Computed values

HfNb2C3 (P-3m1) | DFT (r2SCAN) | shear strain at the peak stress 20 % | ideal shear strength of the (001) planes along a 32.32 GPa
Ta4N5 (I4/m) | DFT (r2SCAN) | shear strain at the peak stress 30 % | ideal shear strength of the (001) planes along a 27.9 GPa